Calculated properties

[DFT-r2SCAN] H_i near the interfaces of HfO2 with a SiO2 interlayer on Si(110), 2.7 Å into the amorphous SiO2 from interface 3, the second interface of SiO2 with HfO2, bonded to 1 O at charge +1, bonded to 1 Hf at charge -1 (remark: one site in one model; its depth differs with its charge; the same calculation in HSE06 missed its lab check): ε(+1/-1) − E_VBM, Si = 0.75 eV
[DFT-r2SCAN] H_i close to the Si(111)–SiO2 boundary, 2.5 Å into the Si from interface 2, bonded to 2 Si at charge +1, bonded to 1 Si at charge -1 (remark: one site in one model; the same calculation in HSE06 missed its lab check): ε(+1/-1) − E_VBM, Si = 0.56 eV
[DFT-r2SCAN] H_i close to the Si(001)–Si3N4 boundary, 0.5 Å into the Si from interface 1, bonded to 1 N at charge +1, bonded to 2 Si at charge -1 (remark: one site in one model; a metastable level in HSE06; the H stays a proton, with its electrons on the stack's own atoms; the same calculation in HSE06 missed its lab check): ε(0/-1) − E_VBM, Si = 0.48 eV
[HISS] near-interface Si vacancy in Si4O5N2/Si(001), 5.0 Å into the Si from interface 2, at a site bonded to 4 Si (remark: one site in one model; one charge is only metastable; the same calculation in HSE06 missed its lab check): ε(+2/+1) − E_VBM, Si = -0.05 eV
[TASK] Si dangling bond (backed by two Si and one O) with P in place of the Si near the interface of HfO2 on Si(001), 0.5 Å into the Si from interface 1, the upper (001) face of Si against HfO2 (remark: one site in one model; the same calculation in HSE06 missed its lab check): ε(0/-2) − E_VBM, Si = 0.66 eV
[DFT-r2SCAN] O vacancy near an interface of the Hf0.5Zr0.5O2/SiO2/Si(001) stack, 2.8 Å into the amorphous Hf0.5Zr0.5O2 from interface 3, the second interface of SiO2 with Hf0.5Zr0.5O2, at a site bonded to 1 Hf + 3 Zr (remark: one site in one model; a metastable level in HSE06; the defect moves or rebonds away from this site; a lower structure may be missing; the same calculation in HSE06 missed its lab check): ε(+2/+1) − E_VBM, Si = 0.72 eV
[DFT-r2SCAN] missing O atom near the interface of an Al2O3 film on Si(001), 5.4 Å into the amorphous Al2O3 from interface 1, the upper (001) face of Si against Al2O3, at a site bonded to 4 Al (remark: one site in one model; one charge is only metastable; not converged with the cell's size; a lower structure may be missing; the same calculation in HSE06 missed its lab check): ε(+2/+1) − E_VBM, Si = 1.84 eV, ε(+2/0) − E_VBM, Si = 1.43 eV